We ran HSE06 on a Zn-on-Si substitution in 3C-SiC (3C polytype, charge +1, spin 3/2, about Td symmetry, nucleus: Zn with 4 C at 2.07 Å, part of the defect, 2.07 Å from the atom with the most spin) (remark: the isotropic part lacks core polarization) and found that its ⁶⁷Zn principal hyperfine coupling constant (smallest in magnitude) is -50.8 MHz, its intermediate-magnitude principal value of the ⁶⁷Zn hyperfine tensor is -50.8 MHz and its largest-magnitude principal value of the ⁶⁷Zn hyperfine tensor is -50.8 MHz.
When the Ag-vacancy pair (Ag_{Zn}–Vac_{Zn}) in ZnO (charge -2, spin 1/2, about Cs symmetry, nucleus: Zn with 4 O at 1.89 to 2.00 Å, 2.96 Å from the atom with the most spin, mean of 2 alike) is calculated with HSE06 (remark: the isotropic part lacks core polarization), the ⁶⁷Zn principal hyperfine coupling constant (smallest in magnitude) is -2.70 MHz, the intermediate-magnitude principal value of the ⁶⁷Zn hyperfine tensor is -3.55 MHz and the largest-magnitude principal value of the ⁶⁷Zn hyperfine tensor is -4.29 MHz.
When the Sc-Zn pair (Sc_{Ga}–Zn_{Ga}) in GaN (charge 0, spin 1/2, about Cs symmetry, nucleus: Zn with 4 N at 1.97 to 2.22 Å, part of the defect, 2.22 Å from the atom with the most spin) is calculated with HSE06 (remark: the isotropic part lacks core polarization), the ⁶⁷Zn principal hyperfine coupling constant (smallest in magnitude) is -38.7 MHz, the intermediate-magnitude principal value of the ⁶⁷Zn hyperfine tensor is -60.8 MHz and the largest-magnitude principal value of the ⁶⁷Zn hyperfine tensor is -62.1 MHz.